At the HSE06 level, the (11-20) surface of Eu2H3Br in P-3m1 (4.0 Å film) shows a computed band gap of 2.1 eV. According to LDA, a neutral In monovacancy (V<sub>In</sub>) (site 1 of 7) in rhombohedral As4 In7 P2 Sb1 in R3m (simulation box of 42 atoms) (remark: doubtful: the moment doesn't fit the electron count, so bands are partly filled on this k-mesh) has a net spin moment of the cell of 1.383 μB and a largest spin moment on one atom of 0.414 μB. According to r2SCAN, a substitutional Mo impurity at the W site (Mo<sub>W</sub>) (site 4 of 4) in trigonal S1 Se3 W2 in P3m1 (site fraction 1/12) (remark: doubtful: it includes the strain energy of another functional's geometry) has a substitution energy of -0.4 eV. According to r2SCAN, monoclinic As3 Ba4 In4 P1 in Pm has a volume of 32 Å³ per atom. According to r2SCAN, the (11-20) surface of rhombohedral Al1 Ba2 Pt2 in R-3m (8.7 Å slab) has a mean distance to the nearest neighbour of 2.735 Å, a distance between the film's outermost nuclei of 7.417 Å and a shortest distance between two atoms of 2.505 Å. At the PBEsol level, the (11-20) surface of rhombohedral Ag1 Pt1 Ru2 in R3m (5.4 Å slab) shows a surface energy of 2.5 J/m². According to SevenNet-0 (machine-learned potential), a substitutional vanadium impurity at the Ti site (6-fold site) in orthorhombic Fe4 P4 Ti3 in Immm (site fraction 1/9) has a substitution energy of 1.0 eV. According to PBEsol, a (100)-oriented slab of Rh3 Ru1 (roughly 8 Å in thickness, outermost Ru sites occupied by Os) has a density of states within about 0.2 eV of the Fermi level of 1.579 states/eV per atom. At the PBEsol level, orthorhombic Ge2 Ru4 Si1 Ti1 in Pmmm shows a shear modulus (Hill average) of 98.98 GPa, a Young's modulus (Hill average) of 262.3 GPa, an energy of mixing from TiRu4Si3 and TiRu4Ge3 in the Pmmm structure of 13.56 meV/atom, a Poisson's ratio (Hill average) of 0.325, a longitudinal speed of sound in a polycrystal of 6.251 km/s and a transverse speed of sound in a polycrystal of 3.184 km/s. According to HSE06, CaZnSn in Pnma (remark: doubtful: it includes the strain energy of another functional's geometry) has an energy of formation of -0.5 eV per atom. According to HSE06, Sr2Ca6IrPd in Fm-3m has a density of states within about 0.4 eV of the Fermi level of 0.602 states/eV per atom. At the PET-MAD-S 1.6 (machine-learned potential) level, the (10-10) surface of rhombohedral Au3 Cu1 in R-3m (8.2 Å slab) shows a surface energy of 1.0 J/m².